Calculated properties

Crystal	Symmetry	Case	Method	Remark	Result	lab value
Ti4La4RaO15	P-3c1	-	DFT (r2SCAN)	-	ΔHf -3.55 eV per atom	-
Zn2HgCs2GeTe6	C2/c	-	DFT (r2SCAN)	-	bulk elastic modulus 21 GPa	-
NdAsSe	Pnma	-	hybrid DFT (HSE06)	4f levels left out	computed band-gap energy 0.00 eV	-
Hg3As4O8	P21/c	-	r2SCAN+rVV10	-	mass density 6.73 g/cm³; E_compound − E_competing phases 76 meV per atom; cohesive energy 3.47 eV per atom	-
Ag3LiSi2O6	Pca21	-	r2SCAN+rVV10	-	G 28 GPa; Young's modulus 77 GPa	-
IrGaSe3	P-3m1	-	r2SCAN+rVV10	-	bulk elastic modulus 49 GPa	-
BiBaK	P63/mmc	(10-10) slab	DFT (r2SCAN)	-	γ_surf 0.36 J/m^2	-
V5C4	I4/m	-	DFT (PBEsol)	-	net magnetic moment μ 0.00 μ_B/atom	-
Ge3Se2S	C2/m	-	r2SCAN+rVV10	-	mass density 5.37 g/cm³; E_compound − E_competing phases 99 meV per atom; cohesive energy 3.61 eV per atom; electronic density of states at the Fermi level N(EF) 0.00 per eV per atom	-
Sc2Ca4O5	P-3m1	-	DFT (r2SCAN)	-	net magnetic moment μ 0.08 μ_B/atom	-
MoTc6Co	P-6m2	-	DFT (r2SCAN)	-	net magnetic moment μ 0.00 μ_B/atom	-
ThNiSn	P63mc	temperature: 300	Boltzmann equation in r2SCAN	-	mean phonon thermal conductivity at room temperature calculated with the r2SCAN functional 2.27 W/(m·K); 300 K lattice thermal conductivity (LTC) in the lowest-κ direction from r2SCAN Boltzmann transport calculations 2.21 W/(m·K); κL,max/κL,min at room temperature (r2SCAN, BTE) 1.09; average relative linewidth ⟨Γ/ω⟩ at room temperature from the r2SCAN phonon Boltzmann equation 1.46 %; relative coherence contribution to the lattice thermal conductivity at room temperature (BTE, r2SCAN) 12.30 %	-
AlCuOTe	P4/nmm	-	r2SCAN+rVV10	-	ratio of the second-largest to the largest principal plasma energy 1; solar-weighted absorptance of a planar surface 47 %; visible light transmittance of a film 10 nm thick 48 %; plasmonic quality factor −ε1/ε2 at 1064 nm 1.58; power reflection coefficient at 1064 nm 73 %; difference in %R between polarizations (λ = 1064 nm) 52 points	-
Gd2O3	R-3c	-	DFT (r2SCAN)	-	bulk elastic modulus 137 GPa	Gd2O3 (cubic C-type, Ia-3): bulk modulus = 118 GPa (Birch-Murnaghan fit with free pressure derivative 13.9, uncertainty 21 GPa, high-pressure XRD)
W3Si2O12	C2/c	temperature: 300	r2SCAN+U	without scattering by spins	largest principal value of the r2SCAN+U BTE lattice thermal conductivity tensor at room temperature 1.63 W/(m·K); directionally averaged isotopically pure lattice thermal conductivity κ_lat at room temperature from the Boltzmann transport equation with r²SCAN+U 1.39 W/(m·K); κph,a (300 K, r2SCAN+U BTE) 1.62 W/(m·K); lattice thermal conductivity along the b axis at room temperature (BTE, r2SCAN+U) 1.35 W/(m·K); κL along c at room temperature (r2SCAN+U, phonon BTE) 1.41 W/(m·K)	-
HfLi2P2	P-3m1	-	r2SCAN+rVV10	-	net magnetic moment μ 0.00 μ_B/atom	-
Be3P2	Pmma	-	r2SCAN+rVV10	-	net magnetic moment μ 0.00 μ_B/atom	-
Ca2Ga3Si3O12F	P21/m	-	DFT (r2SCAN)	-	net magnetic moment μ 0.00 μ_B/atom	-
SnIr	P-62m	spin-orbit: if heavy	Ziman's formula (on r2SCAN's electron-phonon coupling, with PBEsol's spin-orbit correction)	-	r2SCAN phonon-limited temperature coefficient of resistivity α at room temperature with any correction for spin-orbit coupling 0.349 % per K	-
TiMgLu2O6	P21/c	-	hybrid DFT (HSE06)	-	computed smallest direct gap 5.16 eV	-
Bi2Al2NaRbSb6	Pmn21	temperature: 600, bands: hse06, carriers: electrons, doping: 19	r2SCAN's bands fitted to HSE06's (with spin-orbit coupling)	-	HSE06+SOC band gap of the bands used 0.51 eV	-
TlSe-type thallium indium disulfide	-	temperature: 600, bands: hse06, carriers: holes, doping: 19	AMSET without the carriers' screening of phonons (r2SCAN's bands fitted to HSE06's, with spin-orbit coupling)	-	p-type Seebeck coefficient S (10¹⁹ cm⁻³, 600 K, AMSET) 330 μV/K; p-type PF_max (AMSET, 600 K) 2.6 μW/(cm K²); (S²σ)_max for hole doping along the highest-PF axis (AMSET, T = 600 K) 3.3 μW/(cm K²); thermoelectric power factor (PF) anisotropy ratio, best/worst axis, with hole doping optimized for the best axis (AMSET, T = 600 K) 2.7; peak p-type ZT at 600 K with an assumed lattice thermal conductivity 0.14	-
VSn2Pb4SbO13	P21	-	r2SCANh	-	computed smallest direct gap 2.56 eV; mass density 8.28 g/cm³; E_compound − E_competing phases 37 meV per atom	-
SnMgP2	I-42d	(211) slab	r2SCAN+rVV10	-	γ_surf 0.99 J/m^2	-
Cu4TeS3	I-42m	-	r2SCAN+rVV10	-	bulk elastic modulus 88 GPa	-
RuTiO4	Cmmm	-	DFT (r2SCAN)	-	maximum magnetic moment on an individual atom 1.05 μB; spontaneous magnetization 0.00 T; energy of the lowest non-ferromagnetic order relative to the ferromagnetic state -84 meV per magnetic atom	-
HfScBaSbSe6	Pc	-	HSEsol	-	ΔHf -1.44 eV per atom	-
YScO3 (yttrium scandate)	P63cm	(11-20) slab	DFT (r2SCAN)	-	γ_surf 1.13 J/m^2	-
Hg3Be4Te7	C2	-	DFT (r2SCAN)	-	net magnetic moment μ 0.00 μ_B/atom	-
V3B8	C2/m	-	DFT (r2SCAN)	-	G 250 GPa; Young's modulus 578 GPa	-
KSbTe2	R-3m	-	r2SCAN+rVV10	-	mass density 4.93 g/cm³; E_compound − E_competing phases -12 meV per atom; cohesive energy 2.79 eV per atom	-
rock-salt NbC	Fm-3m	-	DFT (r2SCAN)	-	logarithmic average phonon frequency ω_log in r2SCAN 24.8 meV; London magnetic penetration depth of the defect-free crystal from r2SCAN 36 nm; intrinsic coherence length ξ0 from r²SCAN 33 nm; r2SCAN superconducting gap anisotropy on the Fermi surface 28 %; twice the first moment of the Eliashberg function α²F(ω) in r2SCAN 1353 meV²	-